At the r²SCAN level, tetragonal Ag<sub>5</sub>Mg<sub>4</sub>La in P4/mmm shows a plasma frequency ω<sub>p</sub> of 5.93 eV, an rms electron group velocity at E<sub>F</sub> of 7.57 ×10⁵ m/s, a resistivity–mean free path product (ρλ) of 11.5 ×10⁻¹⁶ Ω m², a lowest Drude plasma frequency of 4.70 eV, a maximum Drude plasma frequency of 6.46 eV and a resistivity–mean free path product along the best axis of 9.87 ×10⁻¹⁶ Ω m².
According to r²SCAN, trigonal ordered Hf<sub>0.5</sub>Ti<sub>1.5</sub>C in P-3m1 has a plasma frequency ω<sub>p</sub> of 2.94 eV, an rms electron group velocity at E<sub>F</sub> of 2.77 ×10⁵ m/s, a resistivity–mean free path product (ρλ) of 16.8 ×10⁻¹⁶ Ω m², a lowest Drude plasma frequency of 2.29 eV, a maximum Drude plasma frequency of 3.22 eV and a resistivity–mean free path product along the best axis of 14.0 ×10⁻¹⁶ Ω m².
According to r²SCAN, Ca3ZrZn4 in P4/mmm has a plasma frequency ω<sub>p</sub> of 4.06 eV, an rms electron group velocity at E<sub>F</sub> of 5.10 ×10⁵ m/s, a resistivity–mean free path product (ρλ) of 16.5 ×10⁻¹⁶ Ω m², a lowest Drude plasma frequency of 2.32 eV, a maximum Drude plasma frequency of 4.69 eV and a resistivity–mean free path product along the best axis of 13.0 ×10⁻¹⁶ Ω m².
At the r²SCAN level, MgNi2Zn2 in P4/mbm shows a plasma frequency ω<sub>p</sub> of 5.18 eV, an rms electron group velocity at E<sub>F</sub> of 6.39 ×10⁵ m/s, a resistivity–mean free path product (ρλ) of 12.2 ×10⁻¹⁶ Ω m², a lowest Drude plasma frequency of 4.45 eV, a maximum Drude plasma frequency of 5.51 eV and a resistivity–mean free path product along the best axis of 11.2 ×10⁻¹⁶ Ω m².
At the r²SCAN level, monoclinic Zn<sub>11</sub>AgZr in C2/m shows a plasma frequency ω<sub>p</sub> of 4.97 eV, an rms electron group velocity at E<sub>F</sub> of 8.44 ×10⁵ m/s, a resistivity–mean free path product (ρλ) of 18.0 ×10⁻¹⁶ Ω m², a lowest Drude plasma frequency of 4.16 eV, a maximum Drude plasma frequency of 6.08 eV and a resistivity–mean free path product along the best axis of 12.0 ×10⁻¹⁶ Ω m².
At the r²SCAN level, tetragonal Tl<sub>2</sub>MgSc in P4/mmm shows a plasma frequency ω<sub>p</sub> of 5.20 eV, an rms electron group velocity at E<sub>F</sub> of 8.19 ×10⁵ m/s, a resistivity–mean free path product (ρλ) of 15.8 ×10⁻¹⁶ Ω m², a lowest Drude plasma frequency of 5.07 eV, a maximum Drude plasma frequency of 5.26 eV and a resistivity–mean free path product along the best axis of 15.7 ×10⁻¹⁶ Ω m².
At the r²SCAN+U level, orthorhombic Cr<sub>3</sub>KF<sub>9</sub> in Amm2 shows a plasma frequency ω<sub>p</sub> of 1.89 eV, an rms electron group velocity at E<sub>F</sub> of 4.42 ×10⁵ m/s, a resistivity–mean free path product (ρλ) of 60.7 ×10⁻¹⁶ Ω m², a lowest Drude plasma frequency of 0.31 eV, a maximum Drude plasma frequency of 3.25 eV and a resistivity–mean free path product along the best axis of 20.6 ×10⁻¹⁶ Ω m².
According to r²SCAN+rVV10, cubic HfScBa<sub>2</sub>Se<sub>6</sub> in Fm-3m has a plasma frequency ω<sub>p</sub> of 2.31 eV, an rms electron group velocity at E<sub>F</sub> of 4.02 ×10⁵ m/s and a resistivity–mean free path product (ρλ) of 37.5 ×10⁻¹⁶ Ω m².
According to r²SCAN, orthorhombic Al<sub>2</sub>Th<sub>2</sub>C<sub>3</sub> in Pnnm has a plasma frequency ω<sub>p</sub> of 0.47 eV, an rms electron group velocity at E<sub>F</sub> of 1.67 ×10⁵ m/s, a resistivity–mean free path product (ρλ) of 401 ×10⁻¹⁶ Ω m², a lowest Drude plasma frequency of 0.29 eV, a maximum Drude plasma frequency of 0.62 eV and a resistivity–mean free path product along the best axis of 259 ×10⁻¹⁶ Ω m².
At the r²SCAN level, tetragonal Rh<sub>4</sub>Y<sub>5</sub>Si<sub>10</sub> in P4/mbm shows a plasma frequency ω<sub>p</sub> of 3.08 eV, an rms electron group velocity at E<sub>F</sub> of 4.08 ×10⁵ m/s, a resistivity–mean free path product (ρλ) of 23.1 ×10⁻¹⁶ Ω m², a lowest Drude plasma frequency of 2.08 eV, a maximum Drude plasma frequency of 4.46 eV and a resistivity–mean free path product along the best axis of 11.6 ×10⁻¹⁶ Ω m².
According to r²SCAN, LaCoIn2 in Cmcm has a plasma frequency ω<sub>p</sub> of 3.04 eV, an rms electron group velocity at E<sub>F</sub> of 4.61 ×10⁵ m/s, a resistivity–mean free path product (ρλ) of 26.0 ×10⁻¹⁶ Ω m², a lowest Drude plasma frequency of 2.79 eV, a maximum Drude plasma frequency of 3.20 eV and a resistivity–mean free path product along the best axis of 24.5 ×10⁻¹⁶ Ω m².
According to r²SCAN, orthorhombic ZnAg<sub>5</sub>Pd<sub>6</sub> in Cmmm has a plasma frequency ω<sub>p</sub> of 5.98 eV, an rms electron group velocity at E<sub>F</sub> of 7.48 ×10⁵ m/s, a resistivity–mean free path product (ρλ) of 11.7 ×10⁻¹⁶ Ω m², a lowest Drude plasma frequency of 5.93 eV, a maximum Drude plasma frequency of 6.06 eV and a resistivity–mean free path product along the best axis of 11.0 ×10⁻¹⁶ Ω m².
According to r²SCAN, hexagonal CuCaSb in P6<sub>3</sub>/mmc has a plasma frequency ω<sub>p</sub> of 0.39 eV, an rms electron group velocity at E<sub>F</sub> of 2.75 ×10⁵ m/s, a lowest Drude plasma frequency of 0.23 eV, a maximum Drude plasma frequency of 0.44 eV and a resistivity–mean free path product along the best axis of 896 ×10⁻¹⁶ Ω m².
According to r²SCAN, monoclinic Zn<sub>11</sub>CoCa in C2/m has a plasma frequency ω<sub>p</sub> of 3.76 eV, an rms electron group velocity at E<sub>F</sub> of 4.89 ×10⁵ m/s, a resistivity–mean free path product (ρλ) of 19.2 ×10⁻¹⁶ Ω m², a lowest Drude plasma frequency of 2.53 eV, a maximum Drude plasma frequency of 4.47 eV and a resistivity–mean free path product along the best axis of 14.5 ×10⁻¹⁶ Ω m².
At the r²SCAN level, tetragonal Zn<sub>4</sub>Pd<sub>15</sub>Sb in P4/mmm shows a plasma frequency ω<sub>p</sub> of 3.80 eV, an rms electron group velocity at E<sub>F</sub> of 3.01 ×10⁵ m/s, a resistivity–mean free path product (ρλ) of 13.1 ×10⁻¹⁶ Ω m², a lowest Drude plasma frequency of 3.32 eV, a maximum Drude plasma frequency of 4.02 eV and a resistivity–mean free path product along the best axis of 11.8 ×10⁻¹⁶ Ω m².
At the r²SCAN level, Pd8AgSb2 in Immm shows a plasma frequency ω<sub>p</sub> of 4.54 eV, an rms electron group velocity at E<sub>F</sub> of 6.56 ×10⁵ m/s, a resistivity–mean free path product (ρλ) of 16.3 ×10⁻¹⁶ Ω m², a lowest Drude plasma frequency of 4.06 eV, a maximum Drude plasma frequency of 4.98 eV and a resistivity–mean free path product along the best axis of 13.8 ×10⁻¹⁶ Ω m².
According to r²SCAN, tetragonal Au<sub>3</sub>Pd<sub>12</sub>Mn in P4/mmm has a plasma frequency ω<sub>p</sub> of 5.24 eV, an rms electron group velocity at E<sub>F</sub> of 4.12 ×10⁵ m/s, a resistivity–mean free path product (ρλ) of 9.60 ×10⁻¹⁶ Ω m², a lowest Drude plasma frequency of 5.10 eV, a maximum Drude plasma frequency of 5.31 eV and a resistivity–mean free path product along the best axis of 9.41 ×10⁻¹⁶ Ω m².
According to r²SCAN, YCoRuP2 in I-4m2 has a plasma frequency ω<sub>p</sub> of 3.95 eV, an rms electron group velocity at E<sub>F</sub> of 4.59 ×10⁵ m/s, a resistivity–mean free path product (ρλ) of 15.4 ×10⁻¹⁶ Ω m², a lowest Drude plasma frequency of 3.43 eV, a maximum Drude plasma frequency of 4.82 eV and a resistivity–mean free path product along the best axis of 11.6 ×10⁻¹⁶ Ω m².
According to r²SCAN, monoclinic RhRu<sub>3</sub>La<sub>8</sub> in Cm has a plasma frequency ω<sub>p</sub> of 1.69 eV, an rms electron group velocity at E<sub>F</sub> of 2.30 ×10⁵ m/s, a resistivity–mean free path product (ρλ) of 42.5 ×10⁻¹⁶ Ω m², a lowest Drude plasma frequency of 1.42 eV, a maximum Drude plasma frequency of 1.90 eV and a resistivity–mean free path product along the best axis of 36.9 ×10⁻¹⁶ Ω m².
At the r²SCAN level, tetragonal Zr<sub>2</sub>N in P4<sub>2</sub>/mnm shows a plasma frequency ω<sub>p</sub> of 3.98 eV, an rms electron group velocity at E<sub>F</sub> of 4.81 ×10⁵ m/s, a resistivity–mean free path product (ρλ) of 15.3 ×10⁻¹⁶ Ω m², a lowest Drude plasma frequency of 3.10 eV, a maximum Drude plasma frequency of 5.31 eV and a resistivity–mean free path product along the best axis of 8.71 ×10⁻¹⁶ Ω m².
According to r²SCAN, orthorhombic SnCu<sub>5</sub>Y<sub>12</sub> in Immm has a plasma frequency ω<sub>p</sub> of 1.48 eV, an rms electron group velocity at E<sub>F</sub> of 1.76 ×10⁵ m/s, a resistivity–mean free path product (ρλ) of 43.9 ×10⁻¹⁶ Ω m², a lowest Drude plasma frequency of 1.32 eV, a maximum Drude plasma frequency of 1.68 eV and a resistivity–mean free path product along the best axis of 35.5 ×10⁻¹⁶ Ω m².
At the r²SCAN level, tetragonal Al<sub>3</sub>Ga<sub>4</sub>Ba in P4/mmm shows a plasma frequency ω<sub>p</sub> of 5.71 eV, an rms electron group velocity at E<sub>F</sub> of 10.7 ×10⁵ m/s, a resistivity–mean free path product (ρλ) of 17.5 ×10⁻¹⁶ Ω m², a lowest Drude plasma frequency of 2.52 eV, a maximum Drude plasma frequency of 6.76 eV and a resistivity–mean free path product along the best axis of 12.9 ×10⁻¹⁶ Ω m².
According to r²SCAN, Mg3PdAg2 in P4/mmm has a plasma frequency ω<sub>p</sub> of 7.61 eV, an rms electron group velocity at E<sub>F</sub> of 11.2 ×10⁵ m/s, a resistivity–mean free path product (ρλ) of 9.91 ×10⁻¹⁶ Ω m², a lowest Drude plasma frequency of 7.21 eV, a maximum Drude plasma frequency of 7.79 eV and a resistivity–mean free path product along the best axis of 9.32 ×10⁻¹⁶ Ω m².
At the r²SCAN level, hexagonal Fe<sub>2</sub>Mg in P6<sub>3</sub>/mmc shows a plasma frequency ω<sub>p</sub> of 4.74 eV, an rms electron group velocity at E<sub>F</sub> of 5.60 ×10⁵ m/s, a resistivity–mean free path product (ρλ) of 15.5 ×10⁻¹⁶ Ω m², a lowest Drude plasma frequency of 4.68 eV, a maximum Drude plasma frequency of 4.86 eV and a resistivity–mean free path product along the best axis of 13.3 ×10⁻¹⁶ Ω m².